r²SCAN predicts that Au6Zn2Ge in C2/m has an average atomic basin volume of gold from Bader analysis of 19.3 Å^3, an average atomic basin volume of zinc from Bader analysis of 11.7 Å^3 and an average atomic basin volume of germanium from Bader analysis of 14.6 Å^3.
r²SCAN predicts that K2Mg2Nb4O13 in C2/m has a principal EFG component Vzz at the K site of 2.06 ×10²¹ V/m², a K quadrupolar asymmetry parameter ηQ of 0.81, an abs(CQ) for K of 3.01 MHz, a position of the highest-frequency peak in the potassium NQR spectrum of 1.66 MHz, a principal EFG component Vzz at the Mg site of -1.10 ×10²¹ V/m² and a Mg quadrupolar asymmetry parameter ηQ of 0.71.
r²SCAN gives K3Tl3ZnF8 in R-3m a me* of 1.20 m0.
r2SCAN+rVV10 predicts that Rb4CaU3S12 in Im-3m has an average atomic basin volume of rubidium from Bader analysis of 27.9 Å^3, an average atomic basin volume of calcium from Bader analysis of 12.9 Å^3, an average atomic basin volume of uranium from Bader analysis of 17.3 Å^3 and an average atomic basin volume of sulfur from Bader analysis of 31.6 Å^3.